- Mg3Cd3Se5Te in P3m1, P substituting for Se (site 5 of 5), 1 in 20: MACE-MPA-0 (machine-learned potential) ΔE_sub 1.9 eV
- NiSe in R-3m, #166, substitutional copper impurity at the nickel site, 1 out of 14: optB88-vdW (remark: doubtful: it includes the strain energy of another functional's geometry) ΔE_sub 0.4 eV
- In3GaP2As2 in R3m, Sn substituting for P (site 1 of 4), 1 in 12: r2SCAN ΔE_sub 1.9 eV
- In4GaN5 in I-4, #82, substitutional carbon impurity at the nitrogen site (next to 4 In), 1 out of 15: SevenNet-l3i5+D3(BJ) (machine-learned potential) ΔE_sub 2.6 eV
- orthorhombic CuGeO3 in Pmma, Ag substituting for Ge, 1 in 8: r2SCAN+D3(BJ) (remark: not the ground state) ΔE_sub 6.7 eV
- Ca2Bi2O7 in Imma, #74, substitutional arsenic impurity at the bismuth site (site 1 of 2), 1 out of 8: HSE06 (remark: doubtful: it includes the strain energy of another functional's geometry) ΔE_sub -1.5 eV
- Sc5Al3 in C2/m, #12, substitutional zinc impurity at the aluminum site (next to 12 Sc), 1 out of 12: PBEsol (remark: doubtful: it relaxed to a cell whose proportions differ from the given one's by over 8%) ΔE_sub 0.6 eV
- Sc2InAl3N6 in Pmm2, O substituting for N (next to 4 Al and 2 In), 1 in 24: PBEsol (remark: doubtful) ΔE_sub -2.3 eV
- MgCeNi4 in F-43m, Ca substituting for Mg, 1 in 8: PBEsol ΔE_sub 0.6 eV
- CaAu4Al8Si in P4mm, Ag substituting for Au (site 4 of 4), 1 in 8: r2SCAN ΔE_sub 1.2 eV
- NbSn4S6Se4 in P3m1, Bi substituting for Se (site 3 of 4), 1 in 12: rVV10 (remark: doubtful: the cells may differ in a second way, such as a distortion that only some of them made, so their differences needn't come from the stated change) ΔE_sub 0.4 eV
- NbPtB in Cmcm, #63, substitutional gallium impurity at the boron site, 1 out of 10: PBEsol ΔE_sub 2.4 eV
- RuNi3Al4 in Cmmm, #65, substitutional platinum impurity at the ruthenium site, 1 out of 4: SevenNet-l3i5 (machine-learned potential) ΔE_sub -0.2 eV
- Ir5Sn7 in I4mm, Bi substituting for Sn (site 1 of 3), 1 in 21: r2SCAN ΔE_sub 0.7 eV
- 2H delafossite CuAlO2, substitutional zinc impurity at the copper site, 1 out of 8: r2SCAN ΔE_sub 0.8 eV
- chalcopyrite ZnGeAs2, substitutional bromine impurity at the arsenic site, 1 out of 16: r2SCAN ΔE_sub 0.9 eV
- Zn8Se3Te5 in P3m1, #156, substitutional antimony impurity at the tellurium site (site 5 of 5), 1 out of 15: r2SCAN ΔE_sub 1.7 eV
- Ti5CuSb2 in C2/c, #15, substitutional iron impurity at the copper site, 1 out of 4: PBEsol ΔE_sub -0.2 eV
- TaRhCu4 in F-43m, Ir substituting for Rh, 1 in 4: r2SCAN ΔE_sub -0.1 eV
- Cu4CrSe4 in I-42m, Mo substituting for Cr, 1 in 4: PBEsol ΔE_sub 0.5 eV
- wolframite-type ScTaO4, substitutional gold impurity at the scandium site, 1 out of 4: PBEsol ΔE_sub 10.9 eV
- L10 AuCu in P4/mmm, Co substituting for Cu, 1 in 16: r2SCAN (remark: doubtful) ΔE_sub 0.8 eV
- ZnP2O4H4 in Pmma, #51, substitutional fluorine impurity at the oxygen site (2-fold site), 1 out of 16: LDA (remark: doubtful: it includes the strain energy of another functional's geometry) ΔE_sub 2.5 eV
- Sn2GeS2Se4 in P3m1, #156, substitutional bismuth impurity at the tin site (next to 3 S and 3 Se), 1 out of 8: HSE06+D3(BJ) (remark: doubtful: it includes the strain energy of another functional's geometry) ΔE_sub 1.6 eV